{"formula": "scandium silicide (Sc₃Si₅)", "sg": "P31m, trigonal", "xc": "r2SCAN-L", "DOS near E_F (about ±0.4 eV) [states/eV per atom]": 0.378}
{"formula": "Ga₃Al₃P₅Sb", "sg": "P3m1, trigonal", "case": "zinc-for-aluminum substitution (ZnAl) (site 1 of 3), 1 in 9", "xc": "vdW-DF-cx", "remark": "doubtful: it includes the strain energy of another functional's geometry", "substitutional energy [eV]": 0.26}
{"formula": "Sn₂As₂Te₅", "sg": "P-3m1, trigonal", "case": "bismuth-for-tellurium substitution (BiTe) (next to 3 As), 1 in 20", "xc": "r2SCAN+rVV10", "calculated energy gap between occupied and unoccupied states [eV]": 0.000}
{"formula": "(11-20) Hf₂PSe surface", "sg": "R3m, rhombohedral", "case": "3.6 Å film", "xc": "vdW-DF3-opt2", "remark": "doubtful: it includes the strain energy of another functional's geometry", "E_surf [J m-2]": 1.36}
{"formula": "Co4Ni5", "sg": "I4/mmm", "case": "(100) surface, 3.7 Å film", "xc": "PBEsol+DMFT", "calculated electronic band gap [eV]": 0.00}
{"formula": "diamond cubic elemental silicon", "sg": "Fd-3m, cubic", "case": "iridium substitutional (IrSi), 1 in 54", "xc": "r²SCAN", "remark": "doubtful", "substitutional energy [eV]": 0.21}
{"formula": "MgScZnIn", "sg": "F-43m", "case": "(110) surface, 21.6 Å film", "xc": "r2SCAN+SOC", "remark": "doubtful: it includes the strain energy of another functional's geometry", "E_surf [J m-2]": 0.91}
{"formula": "hafnium vanadium tungsten oxide (HfV₂WO₁₀)", "sg": "P4, tetragonal", "case": "neutral oxygen interstitial (Oᵢ), 28-atom cell, from the pure elements", "xc": "mBEEF", "remark": "doubtful: it includes the strain energy of another functional's geometry", "defect formation energy [eV]": 0.43}
{"formula": "InGa₆P₃Sb₄", "sg": "Cm, monoclinic", "case": "neutral gallium antisite on the antimony site (GaSb) (site 3 of 4), 42-atom cell, from the pure elements", "xc": "optPBE-vdW", "remark": "doubtful: it includes the strain energy of another functional's geometry", "defect formation energy [eV]": 0.58}
{"formula": "ordered Ga₀.₂₅Al₀.₇₅P₀.₅Sb₀.₅", "sg": "Amm2, orthorhombic", "xc": "r²SCAN", "length of lattice vector a [Å]": 4.108, "unit-cell parameter b [Å]": 8.211, "unit-cell edge length c [Å]": 11.66}
{"formula": "Mo2CoB2", "sg": "Immm", "case": "(100) surface, 6.3 Å film", "xc": "LDA", "remark": "doubtful: it includes the strain energy of another functional's geometry", "E_surf [J m-2]": 4.49}
{"formula": "Pb₇S₃Se₄", "sg": "Cm, monoclinic", "case": "tellurium-for-selenium substitution (TeSe) (site 1 of 4), 1 in 12", "xc": "PET-OMAD-S (machine-learned potential)", "substitutional energy [eV]": 0.44}